Calculated properties

Heusler TaRu2Al (Fm-3m) by HSE06 (remark: doubtful) => calculated minimum direct band gap 0.938 eV
Li₂TaNbO₄ (#164), 2 + 2 superlattice by WC => hole eff. mass (directional harmonic avg.) 0.800 m0
Cd2GeSiN4 (I-4) by PET-OMat-S (machine-learned potential) => ΔEf -0.30 eV/atom
ordered Ni₂Ge₀.₅Si₀.₅ (#123) by r2SCAN (remark: doubtful) => D(E) averaged from about 0.2 eV below to about 0.2 eV above EF 0.412 states/eV per atom